a-GaZnO (Ga:Zn = 2:1), O atom (bonded to 3 Ga; 1.66 Å from the defect) at an O vacancy with one H 3.4 Å away (charge +1; as H on metal; the missing O was bonded to 2 Ga and 1 Zn; the metals nearest to the vacant site are Ga at 1.7 Å, Ga at 2.0 Å, Zn at 2.1 Å, Ga at 3.3 Å and Zn at 3.4 Å)
functional: LAK on r2SCAN geometries
remark: such values missed their lab check; a learned potential made the glass
C_Q (e²qQ/h) of ¹⁷O: 6.91 MHz

reactant complex of the gas-phase protolysis Ni(tmeda)Cl2 + H2O2 → Ni(tmeda)(OOH)Cl + HCl, triplet; tmeda: tetramethylethylenediamine
functional: ωB97M-V//ωB97X-D3(BJ)
remark: not checked against measurements
ΔH(298 K) relative to separated reactants: -72.4 kJ mol⁻¹

vanadium aluminum carbide (V₂AlC) [No. 194], brittle cleavage parallel to the (0001) crystallographic plane, hexagonal MAX phase
functional: DFT-r2SCAN
remark: this method missed its lab check; r2SCAN probably overstates the clean faces' magnetism; leaves out plastic flow and lattice trapping
Griffith fracture toughness K_Ic: 1.31 MPa m^0.5

Au [Fm-3m], free-standing 2.3 nm diameter [110] nanowire, 69 atoms per repeat, 300 K, current along the wire
functional: RPBE on rescaled r2SCAN geometries
remark: not checked against measurements
ballistic conductance at E − EF = -0.2 eV: 44.0 G₀
ballistic conductance at E − EF = -0.1 eV: 46.0 G₀
ballistic conductance at E − EF = +0.1 eV: 47.8 G₀
ballistic conductance at E − EF = +0.2 eV: 47.7 G₀

diamond cubic Si [Fd-3m], Au on Si's site next to Bi on Si's site, in its lowest form at each charge
functional: DFT-HSE06
remark: the spin is unsure
(1+/0) charge transition level above the VBM: 0.25 eV
pressure dependence of the (+1/0) level above EV, d(ET − EV)/dP: -3 meV/GPa
∂(E_CBM − ε(+1/0))/∂P: -14 meV/GPa

one chlorine atom introduced into the amorphous Ru₇₂B₂₈ structure, in one cell, at the most stable site, with nearby atoms Ru 2.32, Ru 2.40, Ru 2.41, Ru 2.49, Ru 2.91, Ru 2.92, Ru 2.93 Å away, without zero-point energy
functional: DFT-r2SCAN
remark: not checked against measurements; a site's energy may be too low, if the glass itself settled; a cell of the glass isn't fully settled; a most stable site has a host atom moved to another place, and a lower one may have been missed; a learned potential made the glass
solution energy Es per dissolved atom at the energetically preferred site, from Cl₂ gas: 1.87 eV

AlN(101̄0) surface passivated with one fluorine atom on every top-layer aluminum and one hydrogen atom on every top-layer nitrogen, etch step *NH + HCl(g) → Cl (on 1 Al) + *NH-H (HCl splitting its H-Cl bond), 0.93 nm² slab model
functional: r2SCAN+rVV10
remark: the product has a lower form; charges from the smooth valence density
Σq_Bader (gas-derived atoms, products adsorbed): -0.29 e

clean Co(0001), surface Co atom (bonded to 9 Co, and to Co of the adsorbate; 0.1 Å below the adsorbate-free surface's top heavy atom; one of 2 alike) beside intact adsorbed CoCp2, surface coverage 1.19 nm⁻²
functional: PBEsol ΔSCF on r2SCAN+rVV10 geometries
remark: its lab check passed, but had no case like this; partly dissociated, with a bond stretched by over 18%; at best metastable, as a reacted form is lower; about the mean of a spin-split line
ΔEB(Co 2p3/2) relative to the substrate line: 0.02 eV

monoclinic HfO2 [P21/c], Y on Hf's site next to a vacancy of O, on the O site with 3 Hf neighbours at a mean 2.08 Å, net spin 0 μB at charge -1 and 1 μB at charge -2
functional: DFT-HSE06
remark: the pair isn't bound at some charges; such values missed their lab check
Franck–Condon energy EFC in final charge state -1, from the ground-state geometry of initial charge state -2: 0.82 eV
Huang–Rhys factor S for relaxation in charge state -1 from the geometry of charge state -2: 20
ħΩ (charge -1, -1/-2 configuration coordinate): 32 meV
ħΩ (charge -2, -1/-2 configuration coordinate): 31 meV

a-InZnO (In:Zn = 1:2), O atom (neighbours Zn at 1.92 Å (which has 4 O), Zn at 1.92 Å (4 O), Zn at 2.01 Å (4 O), Zn at 2.20 Å (4 O)), sample 3, generated by quenching, no defect introduced, smeared by 1 eV, energy axis anchored to the peak position measured for ZnO
functional: LAK with a full core hole on r2SCAN geometries
remark: not checked against measurements; a learned potential made the glass
peak photoabsorption cross section in the single-peaked O K-edge spectrum: 1.27 Mb

Si-Si bond oxidation step with ClO⁻(aq) for SiH₂-Si on a (100)-like edge of a ten-atom cage cluster cut from bulk Si and terminated with H, reactants plus 3 explicit H2O, etchant conc. 1 M, multistep oxidative route
functional: PBE0-D3(BJ)/SMD//B3LYP-D4
remark: this method missed its lab check; the change with temperature is unreliable; only the oxidant's O transfer was searched, and its Cl transfer may be much faster
log10 of the Eyring rate constant per bond (s⁻¹) at 80 °C and 1 M etchant: 3.5

an extra Ag atom in amorphous Ta2N, relaxed from the largest voids, mean over sites
functional: RPBE on r2SCAN geometries
remark: the same calculation in r2SCAN missed its lab check; a learned potential made the glass; other atoms move most in some hops; an estimate, as the glass settled further at some sites; single hops understate the barrier to diffusion
saddle-point energy of the lowest-barrier hop relative to bulk Ag: 3.29 eV

sinoite (Si₂N₂O), Al_Si–V_O center, global-minimum configuration found for each charge state
functional: DFT-r2SCAN
remark: not checked against measurements
algebraically smallest eigenvalue of Pij, the elastic dipole tensor, in the +1 charge state with EF at the valence-band edge (positive if the crystal expands): -1.5 eV
P2 (principal elastic dipole components ordered P1 ≤ P2 ≤ P3, positive = expansive), q = +1, EF = E_VBM: 9.2 eV
largest principal value of the elastic dipole tensor in charge state +1 with the Fermi level at the VBM (positive for lattice expansion): 10.8 eV

gas-phase proton-transfer reaction BCl(OH)₂ + H₂O → B(OH)₃ + HCl
functional: transition-state theory with Eckart tunneling on r2SCAN-D4//ωB97X-D3(BJ)
remark: the same calculation in ωB97M-V missed its lab check on rates
log10 k_HPL at 100 °C (k in cm³/molecule/s): -18.8
log10 k_HPL at 200 °C (k in cm³/molecule/s): -17.6
log10 k_HPL at 300 °C (k in cm³/molecule/s): -16.8
log10 k_HPL at 400 °C (k in cm³/molecule/s): -16.2

surface reaction Ti(CH₂)(CH₃)* → Ti(CH₃)* + CH₂* on C54 TiSi₂(131) (Si/Ti termination, a < b < c setting)
functional: optB88-vdW//rev-vdW-DF2
remark: this method puts whole depositions too far uphill
reaction energy for separately adsorbed reactants and products: 0.39 eV

amorphous In-Ga-Zn-O (In:Ga:Zn = 4:1:1), O atom (bonded to 1 In, 1 Ga and 1 Zn at 1.83 to 2.06 Å), non-defective cell, melt-quench realization 7
functional: LAK on r2SCAN geometries
remark: such values missed their lab check; a learned potential made the glass
C_Q (e²qQ/h) of ¹⁷O: 4.88 MHz